Computed values

a-InGaZnO (In:Ga:Zn = 1:3:2), O atom (neighbours Ga at 1.86 Å (which has 5 O), Ga at 1.86 Å (5 O), Ga at 2.05 Å (6 O)), melt-quench model no. 5, without defects, 1 eV smearing, energy calibration from the experimental ZnO peak position
functional: r²SCAN with a full core hole
remark: not checked against measurements; a learned potential made the glass
O K-edge absorption cross section at the 1st of 3 peaks: 0.98 Mb
maximum cross-section σ_max of O K-edge absorption peak 2 of 3: 0.69 Mb
photoabsorption cross-section σ at the 3rd of 3 O K-edge peaks: 0.94 Mb

amorphous In-Ga-Zn oxide (In:Ga:Zn = 1:2:1), O atom (neighbours Ga at 1.81 Å (which has 4 O), In at 2.01 Å (5 O), Zn at 2.48 Å (5 O)), defect-free, quenched sample 6, 1 eV broadening, energy scale calibrated to ZnO's measured peak
functional: LAK with a full core hole on r²SCAN geometries
remark: not checked against measurements; a learned potential made the glass
O K-edge absorption cross section at the 1st of 3 peaks: 0.85 Mb
maximum cross-section σ_max of O K-edge absorption peak 2 of 3: 0.81 Mb
photoabsorption cross-section σ at the 3rd of 3 O K-edge peaks: 0.43 Mb

amorphous InGaZnO4 of low density (5.24 g/cm³), O atom (neighbours Ga at 1.91 Å (which has 4 O), Ga at 1.91 Å (4 O), In at 2.33 Å (5 O), In at 2.42 Å (6 O)), defect-free, quenched sample 5, 1 eV broadening, energy scale calibrated to ZnO's measured peak
functional: LAK with a full core hole on r²SCAN geometries
remark: not checked against measurements; a learned potential made the glass
O K-edge absorption cross section at the 1st of 2 peaks: 1.15 Mb
maximum cross-section σ_max of O K-edge absorption peak 2 of 2: 0.71 Mb

a-InGaZnO (In:Ga:Zn = 10:1:1), mean spectrum of 56 random O atoms, undefected, smeared by 1 eV, with the energy correction that puts the ZnO peak at its measured position
functional: LAK with a full core hole on r²SCAN geometries
remark: not checked against measurements; a learned potential made the glass
O K-edge absorption cross section at the 1st of 2 peaks: 0.90 Mb
maximum cross-section σ_max of O K-edge absorption peak 2 of 2: 0.67 Mb

amorphous In2O3, O atom (neighbours In at 2.14 Å (which has 6 O), In at 2.16 Å (6 O), In at 2.16 Å (6 O), In at 2.20 Å (6 O)), melt-quench model no. 5, without defects, 1 eV smearing, energy calibration from the experimental ZnO peak position
functional: r²SCAN with a full core hole
remark: not checked against measurements; a learned potential made the glass
O K-edge absorption cross section at the 1st of 2 peaks: 1.42 Mb
maximum cross-section σ_max of O K-edge absorption peak 2 of 2: 0.93 Mb

amorphous In-Zn-O with In:Zn = 1:5, O atom (neighbours Zn at 1.99 Å (which has 4 O), Zn at 2.02 Å (4 O), Zn at 2.02 Å (4 O), In at 2.21 Å (5 O); 2.44 Å from the defect) at an O vacancy (charge +2; the missing O was bonded to 2 In and 2 Zn; nearest metals Zn at 2.0 Å, In at 2.4 Å, Zn at 2.6 Å, In at 2.9 Å and Zn at 3.3 Å), broadening width 1 eV, energies corrected to reproduce the experimental peak in ZnO
functional: LAK with a full core hole on r²SCAN geometries
remark: not checked against measurements; a learned potential made the glass
O K-edge absorption cross section at the 1st of 4 peaks: 0.65 Mb
maximum cross-section σ_max of O K-edge absorption peak 2 of 4: 0.80 Mb
photoabsorption cross-section σ at the 3rd of 4 O K-edge peaks: 0.69 Mb
photoabsorption cross-section σ at O K-edge peak 4 of 4: 0.43 Mb

amorphous In-Ga-O with In:Ga = 1:1, O atom (of a hydroxyl; neighbours In at 2.11 Å (which has 5 O), In at 2.12 Å (6 O); H at 0.973 Å; 0.97 Å from the defect) at interstitial H (charge +1; as a hydroxyl; nearest metals In at 2.7 Å, In at 2.7 Å, In at 2.8 Å, Ga at 3.0 Å and Ga at 3.4 Å), broadening width 1 eV, energies corrected to reproduce the experimental peak in ZnO
functional: r²SCAN with a full core hole
remark: not checked against measurements; a learned potential made the glass
O K-edge absorption cross section at the 1st of 2 peaks: 0.70 Mb
maximum cross-section σ_max of O K-edge absorption peak 2 of 2: 1.10 Mb

amorphous In-Zn-O with In:Zn = 5:1, O atom (neighbours In at 2.14 Å (which has 6 O), In at 2.15 Å (5 O), In at 2.15 Å (6 O), In at 2.17 Å (6 O)), no defects, quench no. 7, restructured to lower energy, spectral broadening 1 eV, energy calibration based on the experimental peak position of ZnO
functional: LAK with a full core hole on r²SCAN geometries
remark: not checked against measurements; a learned potential made the glass
O K-edge absorption cross section at the 1st of 4 peaks: 1.04 Mb
maximum cross-section σ_max of O K-edge absorption peak 2 of 4: 0.63 Mb
photoabsorption cross-section σ at the 3rd of 4 O K-edge peaks: 0.73 Mb
photoabsorption cross-section σ at O K-edge peak 4 of 4: 0.46 Mb

a-InGaZnO (In:Ga:Zn = 3:2:1), O atom (neighbours Ga at 1.81 Å (which has 4 O), Zn at 2.05 Å (5 O), In at 2.38 Å (6 O)), melt-quench model no. 2, without defects, 1 eV smearing, energy calibration from the experimental ZnO peak position
functional: r²SCAN with half a core hole
remark: not checked against measurements; a learned potential made the glass
O K-edge absorption cross section at the 1st of 3 peaks: 1.18 Mb
maximum cross-section σ_max of O K-edge absorption peak 2 of 3: 0.69 Mb
photoabsorption cross-section σ at the 3rd of 3 O K-edge peaks: 0.48 Mb

a-InGaZnO (In:Ga:Zn = 2:1:3), O atom (neighbours Zn at 1.96 Å (which has 5 O), Zn at 2.06 Å (4 O), In at 2.17 Å (5 O), In at 2.31 Å (5 O)), melt-quench model no. 7, without defects, 1 eV smearing, energy calibration from the experimental ZnO peak position
functional: r²SCAN with half a core hole
remark: not checked against measurements; a learned potential made the glass
O K-edge XANES peak cross-section (only peak): 1.13 Mb

a-InGaZnO (In:Ga:Zn = 1:3:6), O atom (of a hydroxyl; neighbours Ga at 1.87 Å (which has 5 O), Zn at 2.05 Å (4 O); H at 1.022 Å; 1.02 Å from the defect) at interstitial H (charge +1; as a hydroxyl; nearest metals Ga at 2.4 Å, Ga at 2.5 Å, Zn at 2.6 Å, Zn at 2.7 Å and Ga at 2.9 Å), broadening width 1 eV, energies corrected to reproduce the experimental peak in ZnO
functional: r²SCAN with half a core hole
remark: not checked against measurements; a learned potential made the glass
O K-edge absorption cross section at the 1st of 3 peaks: 0.69 Mb
maximum cross-section σ_max of O K-edge absorption peak 2 of 3: 0.74 Mb
photoabsorption cross-section σ at the 3rd of 3 O K-edge peaks: 1.54 Mb

a-InGaZnO (In:Ga:Zn = 2:1:1), O atom (neighbours Ga at 1.95 Å (which has 5 O), Zn at 2.01 Å (4 O), In at 2.14 Å (6 O), Zn at 2.17 Å (6 O)), melt-quench model no. 8, without defects, 1 eV smearing, energy calibration from the experimental ZnO peak position
functional: r²SCAN with half a core hole
remark: not checked against measurements; a learned potential made the glass
O K-edge absorption cross section at the 1st of 3 peaks: 1.34 Mb
maximum cross-section σ_max of O K-edge absorption peak 2 of 3: 0.99 Mb
photoabsorption cross-section σ at the 3rd of 3 O K-edge peaks: 0.34 Mb